Relaxed structures from a DFT study of these cases:
- an As vacancy with added H near the interface of Al2O3 on Ga-terminated GaAs(001)
- an As vacancy near the interface of Al2O3 on Ga-terminated GaAs(001)

They can include metastable forms and reference structures, such as a clean host or a free molecule. Learned potentials proposed many of the starting structures, and made any amorphous part.

A periodic cell (Al56As47Ga56H2O95, charge -1), relaxed in r2SCAN:
256
Lattice="11.3358 0 0 0 11.3358 0 -0.0466 0.1965 31.2178" pbc="T T T"
Ga 8.634 8.718 0.174
Ga 2.582 8.838 0.218
Ga 8.158 2.767 0.308
Ga 0.105 11.287 0.297
Ga 5.256 0.506 0.439
Ga 5.68 5.468 0.403
Ga 2.937 3.039 0.841
As 9.796 4.337 1.404
As 1.255 7.188 1.477
As 6.998 7.29 1.45
As 4.075 10.119 1.672
As 9.872 10.097 1.732
As 1.335 1.498 1.769
As 6.926 1.476 1.879
As 4.345 4.444 2.096
Ga 8.418 5.796 2.923
Ga 11.206 3.019 3.008
Ga 5.577 8.663 2.989
Ga 2.66 5.896 3.094
Ga 11.278 8.579 3.055
Ga 2.737 0.133 3.214
Ga 8.422 0.077 3.205
Ga 5.703 2.96 3.406
As 9.815 7.18 4.439
As 9.82 1.615 4.494
As 1.286 4.402 4.476
As 4.137 7.303 4.465
As 1.299 10.027 4.532
As 6.956 10.002 4.526
As 4.152 1.539 4.628
As 7.121 4.486 4.584
Ga 11.222 0.156 5.916
Ga 11.227 5.811 5.93
Ga 5.564 5.867 5.908
Ga 8.405 8.592 5.916
Ga 5.572 0.11 6.006
Ga 2.702 3.001 5.963
Ga 8.465 3.013 5.997
Ga 2.748 8.672 5.965
As 7.009 1.57 7.345
As 4.152 4.436 7.316
As 1.317 7.242 7.339
As 9.809 10.055 7.306
As 1.285 1.563 7.357
As 9.85 4.422 7.405
As 6.968 7.246 7.365
As 4.128 10.069 7.414
Ga 5.564 2.998 8.745
Ga 8.411 0.13 8.765
Ga 2.676 0.15 8.826
Ga 11.228 2.971 8.818
Ga 2.752 5.848 8.772
Ga 8.396 5.841 8.801
Ga 5.566 8.665 8.825
Ga 11.238 8.675 8.775
As 4.136 1.585 10.147
As 9.81 1.524 10.209
As 1.325 4.422 10.153
As 6.977 4.403 10.166
As 4.126 7.27 10.222
As 9.813 7.288 10.195
As 7.003 10.089 10.194
As 1.249 10.079 10.268
Ga 5.534 0.159 11.581
Ga 8.362 2.946 11.585
Ga 2.703 2.982 11.564
Ga 11.25 5.845 11.573
Ga 5.615 5.877 11.599
Ga 2.729 8.702 11.708
Ga 8.396 8.682 11.678
Ga 11.15 0.139 11.767
As 9.879 4.339 12.912
As 4.098 4.452 12.891
As 6.903 1.599 13.004
As 6.963 7.301 13.043
As 4.266 10.049 13.05
As 1.345 1.586 13.054
As 1.246 7.239 13.083
As 9.636 10.146 13.265
Ga 8.46 5.797 14.209
Ga 5.395 3.029 14.343
Ga 2.904 0.207 14.389
Ga 2.779 5.8 14.415
Ga 11.287 3.049 14.464
Ga 11.198 8.717 14.544
Ga 8.018 0.238 14.771
Ga 6.023 9.078 14.767
As 6.946 4.473 15.553
As 4.252 7.263 15.63
As 9.849 6.97 15.849
As 1.547 10.047 15.76
As 9.852 1.694 15.885
As 1.467 4.317 15.934
As 4.176 1.645 15.976
Ga 6.392 0.624 16.634
Ga 0.103 0.199 16.967
Ga 5.547 5.8 17.034
Ga 8.296 3.225 17.057
Ga 2.774 8.316 17.181
Ga 0.299 5.958 17.292
Ga 2.401 2.672 17.58
O 5.8 10.633 17.673
O 1.052 7.643 17.845
O 7.095 2.034 17.916
Ga 8.624 6.565 17.882
H 4.881 4.834 18.11
O 6.763 6.912 18.067
O 1.26 1.206 18.199
O 8.88 4.575 18.306
O 10.955 10.413 18.39
O 3.964 8.48 18.618
Al 0.101 8.754 18.908
O 0.07 5.073 18.951
O 9.741 7.615 19.009
O 2.774 3.805 19.054
Al 5.657 10.651 19.328
Al 10.05 3.983 19.641
O 1.653 9.793 19.574
Al 0.888 11.398 19.572
Al 7.139 2.155 19.671
Al 6.142 7.492 19.654
Al 3.258 9.332 19.929
O 8.934 2.349 20.052
Al 4.34 3.842 20.106
O 6.403 3.781 20.128
Al 1.423 4.717 20.145
O 6.809 0.421 20.163
O 6.31 9.217 20.213
O 4.151 10.841 20.28
O 0.242 3.105 20.402
O 5.09 6.257 20.436
O 1.907 6.69 20.376
O 7.618 6.829 20.487
O 4.457 2.219 20.661
Al 9.171 7.661 20.694
O 11.183 8.532 20.75
O 10.787 11.374 20.748
Al 7.354 5.113 20.876
O 1.873 0.875 20.998
O 9.151 4.79 20.989
Al 3.502 6.609 21.107
Al 9.649 1.289 21.239
Al 7.408 10.42 21.249
Al 3.633 0.885 21.286
O 3.134 4.703 21.26
O 3.804 8.427 21.328
O 8.79 9.306 21.263
Al 0.597 7.046 21.529
Al 0.926 2.18 21.729
O 0.418 5.248 21.735
Al 10.424 9.898 21.653
O 8.495 0.331 22.149
O 9.954 7.01 22.221
Al 10.087 5.152 22.491
Al 4.999 9.053 22.487
O 10.702 1.838 22.6
O 6.842 5.133 22.577
O 6.4 10.205 22.762
O 1.973 2.939 22.914
O 3.496 6.505 22.983
O 6.099 7.745 23.038
O 4.018 0.554 23.073
Al 2.886 4.535 23.08
O 6.674 2.04 23.207
O 1.039 7.648 23.155
Al 5.406 6.057 23.273
O 9.039 3.795 23.415
O 10.795 9.832 23.355
Al 7.254 3.704 23.539
O 4.609 4.35 23.494
Al 7.677 0.361 23.745
O 3.733 9.249 23.753
Al 10.661 7.485 23.923
Al 5.237 1.452 24.04
Al 9.872 2.393 24.049
Al 2.623 7.783 23.96
O 10.698 5.71 24.137
Al 7.224 8.757 24.075
O 1.55 0.717 24.273
Al 3.045 10.851 24.35
O 8.273 10.149 24.46
Al 0.4 10.739 24.521
Al 1.566 2.66 24.665
O 8.792 7.768 24.686
O 2.081 4.498 24.759
O 8.744 1.357 24.867
O 5.271 6.208 25.028
O 6.389 0.445 25.12
O 11.155 3.008 25.051
O 1.737 9.696 25.054
O 4.505 2.526 25.218
O 6.748 4.089 25.171
Al 4.945 4.341 25.261
Al 10.869 4.712 25.519
Al 9.503 9.392 25.485
O 10.999 8.159 25.613
O 6.137 8.908 25.561
O 2.308 7.144 25.657
O 3.988 11.368 25.788
O 10.596 10.802 25.858
Al 5.835 7.282 26.263
Al 1.307 8.482 26.287
Al 5.62 10.483 26.287
Al 7.741 1.145 26.42
O 2.008 2.27 26.407
O 9.347 5.084 26.383
Al 2.28 5.421 26.407
Al 3.681 1.686 26.49
Al 8.94 7.09 26.52
O 3.893 4.675 26.628
Al 7.548 4.544 26.71
O 7.316 6.477 26.754
O 0.549 5.123 26.888
O 7.895 2.763 27.066
O 8.854 8.911 27.07
O 4.66 7.222 27.562
Al 10.505 11.097 27.59
O 6.634 11.465 27.552
O 9.016 0.656 27.831
Al 0.827 2.308 27.779
O 6.084 4.523 27.837
O 2.068 9.046 27.79
O 4.771 9.833 27.766
O 9.879 6.907 28.03
O 0.666 0.569 28.057
O 4.357 1.673 28.097
O 10.62 3.114 28.059
Al 10.314 5.151 28.164
Al 4.489 5.51 28.168
O 2.678 5.647 28.409
Al 3.728 8.51 28.361
Al 8.959 2.647 28.479
O 10.985 9.694 28.514
Al 4.821 11.311 28.698
O 8.589 4.494 28.838
Al 9.621 8.557 28.774
Al 1.417 10.384 28.924
O 1.894 2.928 29.051
Al 7.666 11.444 29.202
O 3.023 11.341 29.253
Al 3.164 1.774 29.447
Al 6.878 4.815 29.358
Al 1.712 4.733 29.541
O 0.034 5.332 29.634
O 8.386 9.828 29.694
O 5.393 5.81 29.781
O 8.223 1.842 29.909
O 3.522 8.467 30.048
O 5.981 11.445 30.029
H 10.718 0.926 30.35
O 9.766 7.75 30.485
O 1.18 10.178 30.7
O 3.994 2.048 30.956
O 6.895 4.273 31.013
O 2.261 4.635 31.132
Ga 10.835 6.303 31.175

A periodic cell (Al56As47Ga56H2O95, charge -3), relaxed in r2SCAN:
256
Lattice="11.3358 0 0 0 11.3358 0 -0.0466 0.1965 31.2178" pbc="T T T"
O 1.725 4.083 0.239
Ga 8.659 8.705 0.161
Ga 2.566 8.828 0.225
Ga 8.157 2.752 0.267
Ga 5.79 5.509 0.335
Ga 0.125 11.259 0.317
Ga 5.261 0.475 0.484
Ga 2.857 2.908 0.984
As 9.817 4.29 1.376
As 1.264 7.152 1.463
As 7.07 7.263 1.484
As 4.104 10.051 1.691
As 9.897 10.053 1.736
As 1.341 1.327 1.911
As 6.963 1.451 1.867
As 4.368 4.436 1.956
Ga 8.466 5.73 2.933
Ga 11.219 2.953 3.003
Ga 5.614 8.6 3.01
Ga 2.696 5.839 3.051
Ga 11.302 8.524 3.061
Ga 8.449 0.034 3.204
Ga 5.7 2.954 3.341
Ga 2.789 11.336 3.301
As 1.333 4.333 4.444
As 9.863 7.108 4.445
As 9.85 1.544 4.504
As 4.175 7.216 4.457
As 7.006 9.942 4.529
As 4.208 1.491 4.614
As 7.143 4.416 4.568
As 1.334 9.906 4.583
Ga 11.263 0.074 5.932
Ga 11.279 5.724 5.926
Ga 5.604 5.79 5.915
Ga 8.457 8.52 5.929
Ga 5.633 0.058 6.003
Ga 2.739 2.926 5.958
Ga 8.481 2.927 5.994
Ga 2.802 8.557 5.993
As 4.203 4.343 7.316
As 9.865 9.97 7.327
As 1.339 1.475 7.354
As 7.058 1.491 7.369
As 9.897 4.317 7.38
As 1.374 7.127 7.35
As 7.027 7.154 7.362
As 4.208 9.98 7.387
Ga 8.478 0.054 8.8
Ga 5.602 2.907 8.779
Ga 11.259 2.864 8.827
Ga 2.805 5.735 8.79
Ga 8.444 5.714 8.796
Ga 5.654 8.595 8.829
Ga 11.304 8.564 8.788
Ga 2.764 11.386 8.802
As 1.386 4.291 10.149
As 9.862 1.444 10.248
As 4.207 1.455 10.162
As 7.036 4.289 10.196
As 9.877 7.137 10.162
As 4.211 7.173 10.193
As 1.357 9.979 10.23
As 7.09 9.992 10.215
Ga 5.707 0.134 11.644
Ga 2.758 2.843 11.573
Ga 11.307 5.708 11.57
Ga 5.645 5.759 11.607
Ga 8.338 2.784 11.703
Ga 2.812 8.579 11.679
Ga 8.59 8.621 11.665
Ga 11.228 11.313 11.747
As 9.914 4.236 12.928
As 4.158 4.303 12.898
As 1.353 7.108 13.018
As 7.089 7.188 12.973
As 4.314 10 13.015
As 1.374 1.481 13.054
As 7.086 1.338 13.214
As 9.751 10.071 13.222
Ga 5.565 2.909 14.299
Ga 8.578 5.74 14.279
Ga 2.944 0.147 14.421
Ga 2.712 5.572 14.375
Ga 11.312 8.625 14.415
Ga 11.198 2.841 14.524
Ga 5.772 8.629 14.521
As 7.098 4.34 15.563
As 4.251 6.946 15.614
As 9.783 1.2 15.672
As 9.896 7.111 15.813
As 1.658 9.938 15.759
As 4.133 1.708 15.943
As 1.276 4.32 15.947
Ga 6.933 9.74 16.415
Ga 8.349 2.747 16.85
Ga 0.236 0.2 16.953
Ga 5.763 5.688 17.045
Ga 5.809 0.414 17.166
Ga 2.965 8.225 17.155
Ga 0.148 6.078 17.343
Ga 2.39 2.772 17.52
Ga 8.355 8.076 17.495
O 6.931 1.843 17.903
O 1.225 7.648 17.871
H 5.022 4.682 18.037
O 6.662 7.066 17.977
O 1.326 1.303 18.184
O 8.731 3.664 18.428
O 4.274 8.431 18.546
O 11.225 10.453 18.456
O 4.643 11.229 18.651
O 11.273 5.1 18.926
O 9.523 7.74 18.901
O 2.8 3.913 18.988
Al 0.669 8.941 18.957
O 2.109 10.007 19.45
Al 7.535 2.497 19.457
Al 5.823 7.621 19.495
Al 1.054 0.148 19.571
Al 10.016 3.912 19.655
Al 3.874 9.763 19.68
Al 5.21 0.759 20.023
Al 4.385 4.074 20.015
O 6.389 3.823 20.093
Al 1.382 4.748 20.077
O 4.893 6.084 20.184
O 6.911 0.723 20.29
O 1.845 6.602 20.3
O 9.07 2.378 20.377
O 0.3 3.176 20.351
O 6.07 9.302 20.43
O 7.309 6.953 20.47
Al 8.905 7.669 20.517
O 4.373 2.223 20.635
O 0.09 8.633 20.631
Al 7.227 5.24 20.807
O 10.88 11.36 20.786
O 9.041 4.956 20.865
O 1.841 0.982 21.04
Al 3.445 6.704 21.002
O 3.798 8.454 21.09
O 8.762 9.369 21.072
Al 7.343 10.489 21.15
O 4.267 11.001 21.151
O 3.092 4.664 21.259
Al 9.703 1.175 21.369
Al 0.541 7.064 21.428
Al 10.426 9.819 21.518
Al 3.424 1.174 21.747
Al 0.873 2.286 21.709
O 0.326 5.269 21.704
O 9.929 7.157 22.038
Al 4.996 9.318 22.134
O 8.549 0.255 22.224
Al 9.991 5.28 22.389
O 6.73 5.233 22.531
O 10.742 1.879 22.652
O 6.458 10.344 22.818
O 2.094 2.844 22.868
O 3.518 6.581 22.893
Al 2.923 4.54 23.017
O 1.037 7.682 23.046
O 5.983 7.905 23.015
O 6.655 2.145 23.247
O 9.002 3.89 23.332
Al 5.359 6.219 23.295
O 10.729 9.719 23.293
O 3.956 0.9 23.422
Al 7.214 3.827 23.494
O 3.69 9.448 23.548
O 4.577 4.401 23.614
Al 7.624 0.373 23.724
Al 10.633 7.655 23.801
Al 2.639 7.952 23.767
Al 9.816 2.493 24.019
O 10.599 5.86 24.04
Al 7.081 8.915 24.036
Al 5.303 1.668 24.241
O 1.466 0.733 24.278
Al 0.348 10.71 24.432
Al 3.048 10.932 24.412
Al 1.51 2.627 24.615
O 1.987 4.519 24.584
O 8.197 10.228 24.576
O 8.75 7.845 24.663
O 8.726 1.423 24.836
O 11.13 3.116 24.993
O 1.731 9.733 24.994
O 6.783 4.229 25.15
O 5.273 6.311 25.059
O 6.377 0.537 25.189
Al 4.969 4.486 25.38
Al 10.869 4.844 25.401
O 4.648 2.676 25.506
O 2.33 7.235 25.477
Al 9.447 9.414 25.475
O 10.992 8.198 25.566
O 6.074 8.987 25.597
O 10.582 10.807 25.799
O 3.948 11.417 25.911
Al 2.232 5.518 26.031
Al 1.31 8.508 26.203
O 9.377 5.148 26.334
Al 5.836 7.363 26.312
Al 5.614 10.557 26.337
Al 7.762 1.178 26.398
O 2.009 2.34 26.373
Al 8.95 7.129 26.474
Al 3.678 1.747 26.584
Al 7.582 4.596 26.694
O 3.744 4.901 26.651
O 0.608 5.281 26.758
O 7.323 6.533 26.79
O 7.904 2.807 27.037
O 8.856 8.942 27.082
Al 10.518 11.106 27.528
O 6.657 0.179 27.591
O 4.611 7.26 27.579
O 2.066 9.046 27.735
O 9.054 0.701 27.787
Al 0.844 2.321 27.764
O 6.047 4.554 27.802
O 4.803 9.868 27.822
O 0.679 0.576 28.003
O 10.659 3.18 27.99
O 9.918 6.943 27.983
Al 10.388 5.205 28.093
O 4.335 1.701 28.198
Al 4.509 5.565 28.261
Al 8.998 2.677 28.424
Al 3.725 8.565 28.364
O 10.989 9.722 28.493
O 8.626 4.535 28.758
Al 9.634 8.572 28.751
Al 4.82 11.339 28.752
Al 1.404 10.374 28.904
O 1.849 2.858 29.107
O 3.035 5.4 29.123
Al 7.682 11.472 29.199
Al 6.948 4.878 29.293
O 3.005 11.316 29.271
Al 3.126 1.74 29.523
O 0.096 5.37 29.573
O 5.685 6.057 29.735
O 8.409 9.856 29.699
Al 1.706 4.594 29.788
O 8.272 1.86 29.864
O 3.496 8.499 30.042
O 5.998 11.464 30.064
H 10.77 0.959 30.393
O 9.777 7.742 30.454
O 1.164 10.148 30.685
O 6.887 4.221 30.917
O 3.94 1.983 31.039
Ga 10.85 6.275 31.141

A periodic cell (Al56As47Ga56H2O95, charge +2, net moment 1 μB), relaxed in r2SCAN:
256
Lattice="11.3358 0 0 0 11.3358 0 -0.0466 0.1965 31.2178" pbc="T T T"
Ga 8.636 8.723 0.172
Ga 2.59 8.84 0.216
Ga 8.163 2.764 0.296
Ga 0.111 11.286 0.294
Ga 5.263 0.507 0.432
Ga 5.684 5.467 0.402
Ga 2.942 3.037 0.837
As 9.8 4.336 1.406
As 1.26 7.187 1.477
As 7.002 7.293 1.454
As 4.083 10.121 1.676
As 9.878 10.099 1.736
As 1.341 1.497 1.775
As 6.934 1.479 1.879
As 4.35 4.443 2.095
Ga 8.423 5.8 2.901
Ga 11.213 3.024 2.991
Ga 11.286 8.581 3.038
Ga 5.584 8.665 2.976
Ga 2.664 5.896 3.072
Ga 2.747 0.134 3.203
Ga 8.432 0.084 3.191
Ga 5.713 2.962 3.389
As 9.821 7.184 4.432
As 9.83 1.62 4.492
As 1.293 4.406 4.471
As 4.142 7.303 4.458
As 1.307 10.027 4.524
As 6.967 10.01 4.523
As 4.161 1.543 4.621
As 7.128 4.491 4.572
Ga 11.239 0.161 5.892
Ga 2.71 3.003 5.937
Ga 11.231 5.815 5.906
Ga 5.572 5.87 5.878
Ga 8.421 8.6 5.891
Ga 2.755 8.672 5.94
Ga 5.587 0.117 5.982
Ga 8.476 3.027 5.973
As 1.299 1.566 7.348
As 7.018 1.587 7.332
As 4.16 4.441 7.3
As 1.318 7.249 7.329
As 6.976 7.253 7.344
As 9.827 10.063 7.296
As 9.856 4.434 7.399
As 4.137 10.073 7.393
Ga 8.441 0.158 8.726
Ga 5.568 3.007 8.717
Ga 2.749 5.84 8.734
Ga 2.703 0.154 8.793
Ga 11.241 2.975 8.788
Ga 8.408 5.866 8.771
Ga 5.572 8.667 8.779
Ga 11.246 8.678 8.754
As 4.155 1.587 10.139
As 1.331 4.425 10.135
As 6.988 4.423 10.142
As 7.021 10.101 10.142
As 9.824 1.543 10.202
As 4.125 7.276 10.188
As 9.814 7.306 10.197
As 1.257 10.1 10.252
Ga 5.636 0.203 11.528
Ga 2.705 2.974 11.535
Ga 5.573 5.841 11.54
Ga 11.259 5.849 11.542
Ga 8.389 2.981 11.558
Ga 2.681 8.66 11.644
Ga 8.44 8.782 11.632
Ga 11.171 0.159 11.751
As 4.092 4.44 12.88
As 9.889 4.367 12.901
As 6.923 1.659 12.993
As 7.059 7.257 12.952
As 4.194 10.166 12.959
As 1.356 1.6 13.052
As 1.23 7.241 13.074
As 9.646 10.191 13.271
Ga 5.305 8.397 14.133
Ga 8.522 5.786 14.283
Ga 5.396 3.041 14.353
Ga 11.299 3.068 14.447
Ga 2.691 5.721 14.374
Ga 2.888 0.27 14.469
Ga 11.177 8.709 14.549
Ga 8.161 0.404 14.742
As 6.966 4.468 15.539
As 4.112 7.126 15.75
As 1.518 10.064 15.739
As 9.896 1.743 15.929
As 9.857 7.002 15.888
As 4.186 1.691 16.004
As 1.449 4.31 15.962
Ga 6.436 0.633 16.627
Ga 0.107 0.195 17.013
Ga 8.306 3.249 17.089
Ga 5.617 5.749 17.066
Ga 2.696 8.436 17.215
Ga 0.307 5.973 17.344
O 5.806 10.621 17.594
Ga 2.404 2.682 17.663
O 1.033 7.672 17.845
O 7.113 2.027 17.888
Ga 8.639 6.549 17.95
H 4.838 4.792 18.016
O 6.771 6.897 18.054
O 1.271 1.205 18.208
O 8.91 4.581 18.306
O 10.949 10.411 18.395
O 3.935 8.555 18.561
O 0.092 5.059 18.957
O 9.753 7.598 19.037
Al 0.097 8.764 18.959
O 2.811 3.842 19.063
Al 5.663 10.616 19.268
O 1.656 9.793 19.571
Al 0.906 11.406 19.622
Al 7.141 2.134 19.668
Al 10.08 3.959 19.672
Al 6.152 7.452 19.671
Al 3.271 9.348 19.939
O 8.948 2.336 20.025
O 6.815 0.395 20.101
O 6.429 3.776 20.099
O 6.34 9.189 20.126
Al 4.366 3.88 20.169
Al 1.434 4.728 20.195
O 4.165 10.861 20.229
O 5.036 6.201 20.343
O 0.276 3.097 20.402
O 1.903 6.706 20.39
O 7.623 6.784 20.475
O 4.473 2.236 20.659
Al 9.167 7.648 20.728
O 11.18 8.54 20.775
O 10.792 11.366 20.756
Al 7.387 5.07 20.901
O 1.894 0.879 20.999
O 9.172 4.767 20.998
Al 3.499 6.61 21.125
Al 9.644 1.28 21.243
Al 7.393 10.404 21.228
Al 3.664 0.887 21.288
O 3.113 4.704 21.289
O 3.871 8.421 21.296
O 8.779 9.292 21.263
Al 0.59 7.049 21.559
O 0.414 5.247 21.737
Al 10.402 9.902 21.684
Al 0.933 2.17 21.755
O 8.48 0.319 22.126
O 9.952 6.995 22.236
Al 10.092 5.136 22.52
Al 4.997 9.036 22.535
O 10.692 1.845 22.592
O 6.827 5.109 22.575
O 6.377 10.2 22.721
O 1.973 2.935 22.932
O 3.507 6.52 22.989
O 6.111 7.723 23.043
O 4.019 0.541 23.067
Al 2.879 4.529 23.118
O 6.665 2.025 23.207
O 1.036 7.639 23.177
Al 5.407 6.044 23.317
O 9.03 3.786 23.418
O 10.794 9.832 23.371
O 4.602 4.353 23.513
Al 7.246 3.683 23.557
Al 7.673 0.34 23.741
O 3.712 9.238 23.755
Al 10.66 7.468 23.957
Al 2.613 7.774 23.996
Al 5.235 1.427 24.057
Al 9.868 2.385 24.06
Al 7.242 8.71 24.102
O 10.706 5.693 24.15
O 1.544 0.709 24.273
O 8.273 10.12 24.437
Al 3.035 10.845 24.359
Al 0.398 10.731 24.545
Al 1.563 2.65 24.687
O 8.798 7.744 24.7
O 2.073 4.495 24.779
O 8.74 1.338 24.86
O 6.394 0.421 25.118
O 11.152 2.997 25.058
O 5.266 6.201 25.058
O 1.735 9.689 25.077
O 4.506 2.515 25.224
O 6.745 4.084 25.18
Al 4.942 4.325 25.288
Al 10.874 4.7 25.54
Al 9.5 9.386 25.5
O 10.997 8.153 25.632
O 6.138 8.89 25.564
O 2.302 7.135 25.682
O 3.994 11.363 25.782
O 10.585 10.8 25.872
Al 5.836 7.274 26.293
Al 1.303 8.476 26.317
Al 5.623 10.469 26.292
Al 7.742 1.136 26.423
O 2.008 2.258 26.42
O 9.35 5.08 26.395
Al 2.278 5.415 26.437
Al 3.682 1.678 26.499
Al 8.942 7.075 26.541
O 3.886 4.657 26.648
Al 7.55 4.536 26.72
O 7.317 6.466 26.772
O 0.548 5.112 26.911
O 7.902 2.755 27.065
O 8.848 8.9 27.08
O 4.658 7.21 27.582
Al 10.507 11.096 27.605
O 6.634 11.456 27.556
O 9.014 0.651 27.845
Al 0.831 2.304 27.798
O 6.084 4.511 27.847
O 2.07 9.036 27.816
O 4.77 9.823 27.769
O 0.669 0.564 28.076
O 4.36 1.66 28.104
O 10.624 3.107 28.072
O 9.882 6.899 28.051
Al 10.316 5.141 28.177
Al 4.488 5.497 28.182
O 2.679 5.641 28.43
Al 3.732 8.501 28.378
Al 8.962 2.638 28.481
O 10.986 9.689 28.525
Al 4.825 11.3 28.701
Al 9.624 8.552 28.779
O 8.592 4.483 28.85
Al 1.42 10.381 28.933
O 1.899 2.922 29.073
Al 7.668 11.438 29.202
O 3.03 11.33 29.273
Al 6.884 4.81 29.364
Al 3.171 1.764 29.452
Al 1.713 4.726 29.559
O 0.034 5.324 29.652
O 8.389 9.824 29.705
O 5.397 5.804 29.792
O 8.226 1.84 29.92
O 5.985 11.44 30.035
O 3.545 8.459 30.071
H 10.715 0.94 30.366
O 9.771 7.751 30.503
O 1.182 10.175 30.714
O 3.997 2.046 30.967
O 6.907 4.282 31.029
O 2.246 4.641 31.16
Ga 10.836 6.303 31.171
